Simulation summary

trimolybdenum silicide (Pm$\bar{3}$n), unsupported nanowire of diameter 0.87 nm with its axis along [110], made, 28 atoms per repeat, as Mo21Si7
functional: DFT-r2SCAN
mean change in bond length on relaxing from the ideal cut: -2.8 %
largest distance between nuclei across the wire: 7.9 Å

platinum dialuminide (Fm$\bar{3}$m), unsupported nanowire of diameter 0.56 nm with its axis along [110], made, 6 atoms per repeat, as Al4Pt2
functional: DFT-r2SCAN
remark: partly reconstructed from the ideal cut
mean change in bond length on relaxing from the ideal cut: -3.3 %
largest distance between nuclei across the wire: 5.0 Å